DFT results

formula  symmetry  method  volume [Å³/atom]
PdNbSi  Pnma, No. 62  r2SCAN+D3(BJ)+SOC  14.8